First-principles data

α-cristobalite SiO2(101) with 4.9 single silanols per nm², band of the bend of CH bonded to two C and Hf (mixed with the C-C stretch of CH bonded to two C and Hf; the 4th highest in wavenumber of 6 such; 4 modes per cell) at the reacting site after the step O-H* + HfCp2Cl2 → O-Hf(C5H5)2Cl* + HCl, 1.6 nm² cell; r²SCAN+rVV10 (remark: such values missed their lab check in r2SCAN+rVV10; the product may have lower forms); lowest harmonic normal-mode frequency within the band 1029 1/cm; highest harmonic frequency in the band 1044 1/cm; ν̃_harm (E ⊥ surface) 1042 1/cm; harmonic frequency for in-plane polarization 1035 1/cm